Computed values

Q: What does r2SCAN+SOC give for VMoPt2 (space group Cmmm)?
A: The orbital moment μL of Mo for spins parallel to the c axis is 0.011 Bohr magnetons.

Task: estimate the r2SCAN+SOC result for Fe8Co2Zn (space group C2/m).
Answer: orbital contribution to the Co magnetic moment with spins oriented along [−0.01 0 1] 0.070 Bohr magnetons, orbital contribution to the Zn magnetic moment with spins oriented along [−0.01 0 1] -0.003 Bohr magnetons, Co orbital magnetic moment (spin quantization axis along [302]) 0.071 Bohr magnetons and Zn orbital magnetic moment (spin quantization axis along [302]) -0.002 Bohr magnetons

Task: estimate the r2SCAN+SOC result for Nb3V (space group Cmcm).
Answer: orbital contribution to the V magnetic moment with spins oriented along [0 −0.77 1] -0.046 Bohr magnetons and orbital contribution to the V magnetic moment with spins oriented along [0 0.16 1] -0.048 Bohr magnetons

Q: What does r2SCAN+SOC give for MnGaSe3 (space group Cmc21)?
A: The orbital moment μL of Mn for spins parallel to the c axis is 0.024 Bohr magnetons and the orbital moment μL of Mn for b-axis magnetisation is 0.017 Bohr magnetons.

Q: What does r2SCAN+SOC give for ThMn4Al8 (space group I4/mmm)?
A: The orbital moment μL of Mn for spins parallel to the c axis is 0.027 Bohr magnetons and the local orbital moment on Mn for spin quantisation along the a axis is 0.013 Bohr magnetons.

Task: estimate the r2SCAN+SOC result for Y2ZrCo9 (space group R-3m).
Answer: orbital moment μL of Y for spins parallel to the c axis -0.016 Bohr magnetons, orbital moment μL of Zr for spins parallel to the c axis -0.033 Bohr magnetons, local orbital moment on Y for spin quantisation along the a axis -0.014 Bohr magnetons and local orbital moment on Zr for spin quantisation along the a axis -0.032 Bohr magnetons

Q: What does r2SCAN+SOC give for HfCr2Al4 (space group I4/mmm)?
A: The orbital moment μL of Cr for spins parallel to the c axis is 0.010 Bohr magnetons and the local orbital moment on Cr for spin quantisation along the a axis is -0.004 Bohr magnetons.

Task: estimate the r2SCAN+SOC result for CoNi2 (space group P21/m).
Answer: orbital contribution to the Co magnetic moment with spins oriented along [1 0 0.06] 0.085 Bohr magnetons and orbital contribution to the Co magnetic moment with spins oriented along [−0.11 0 1] 0.085 Bohr magnetons

Q: What does r2SCAN+SOC give for NbFeNiRh (space group Pmmm)?
A: The orbital moment μL of Ni for spins parallel to the c axis is 0.007 Bohr magnetons and the orbital moment μL of Rh for spins parallel to the c axis is 0.012 Bohr magnetons.

Q: What does r2SCAN+SOC give for MnRu (space group Pnma)?
A: The orbital moment μL of Mn for spins parallel to the c axis is 0.027 Bohr magnetons, the orbital moment μL of Ru for spins parallel to the c axis is 0.013 Bohr magnetons and the local orbital moment on Mn for spin quantisation along the a axis is 0.027 Bohr magnetons.

Q: What does r2SCAN+SOC give for BaAcMnS4 (space group Cmcm)?
A: The orbital moment μL of Mn for b-axis magnetisation is 0.007 Bohr magnetons and the orbital moment μL of Mn for spins parallel to the c axis is 0.005 Bohr magnetons.

Task: estimate the r2SCAN+SOC result for ScVSb (space group Pnma).
Answer: orbital moment μL of V for spins parallel to the c axis -0.019 Bohr magnetons

Q: What does r2SCAN+SOC give for Fe2Al (space group Pnma)?
A: The orbital moment μL of Al for spins parallel to the c axis is -0.001 Bohr magnetons and the local orbital moment on Al for spin quantisation along the a axis is -0.002 Bohr magnetons.

Task: estimate the r2SCAN+SOC result for Fe2Co5AlB2 (space group P4/mbm).
Answer: orbital moment μL of Fe for spins parallel to the c axis 0.049 Bohr magnetons and local orbital moment on Fe for spin quantisation along the a axis 0.052 Bohr magnetons

Task: estimate the r2SCAN+SOC result for Pd2MnSi (space group Cmcm).
Answer: orbital moment μL of Mn for spins parallel to the c axis 0.009 Bohr magnetons, orbital moment μL of Si for spins parallel to the c axis 0.000 Bohr magnetons, local orbital moment on Pd for spin quantisation along the a axis 0.009 Bohr magnetons, local orbital moment on Mn for spin quantisation along the a axis 0.014 Bohr magnetons and local orbital moment on Si for spin quantisation along the a axis -0.002 Bohr magnetons

Task: estimate the r2SCAN+SOC result for Co3Ni4Pt2 (space group C2/m).
Answer: orbital contribution to the Pt magnetic moment with spins oriented along [−0.03 0 1] 0.110 Bohr magnetons and orbital moment μL of Pt for b-axis magnetisation 0.114 Bohr magnetons